{"formula": "H_i in a-In-Si-O (In:Si = 14:1)", "case": "Fermi level at the conduction band minimum, against ½H2", "xc": "HSE06", "remark": "a learned potential made the glass; not checked against measurements", "spread (σ) between samples of the formation energy at the lowest-energy site, charge state +1 [eV]": 0.14, "σ(E_f) across samples (lowest-energy site, q = -1, only the hydride for q = -1) [eV]": 0.31}